When the scandium iridium silicide ScIr2Si2 in P4/nmm is calculated with DFT (r2SCAN), the volume is 16 Å³/atom. When C16H20N10O4S2Zn in P-1 is calculated with r2SCAN+rVV10, the volume is 10 Å³/atom. When CaLaMg intermetallic in I4mm is calculated with DFT (r2SCAN), the volume is 35 Å³/atom. We ran r2SCAN+rVV10 on Fr2AgAs in Cmcm and found that its volume is 38 Å³/atom.